Computed values

Formula, Space group, System, Method, Remark, Result
grain boundary self-diffusion along the (20-21)[1-210] symmetric tilt boundary in hcp Ru, -, -, r²SCAN, this method missed its lab check, V_Ru migration barrier along [1-210] 1.09 eV; V_Ru migration barrier along [10-1-4] 2.36 eV; Ru self-interstitial migration energy along [1-210] 0.23 eV
HfZrO4, Pc, "tungsten substitutional on hafnium (W_Hf), ordered alloy, lowest-energy configuration for each charge state", HSE06, not checked against measurements, "formation energy relative to the unstrained crystal at -1.5% hydrostatic volume strain, charge +2, Fermi energy at the valence band edge -86 meV; formation energy relative to the unstrained crystal at +1.5% hydrostatic volume strain, charge +2, Fermi energy at the valence band edge 55 meV; formation enthalpy change of the defect in charge state +2 with -2% equibiaxial strain in the (001) plane, Fermi energy at the valence-band edge -140 meV; change in defect formation energy at -1% strain under uniaxial stress along [100], charge state +2, Fermi level at the VBM 42 meV; change in defect formation energy at +1% strain under uniaxial stress along [100], charge state +2, Fermi level at the VBM -55 meV"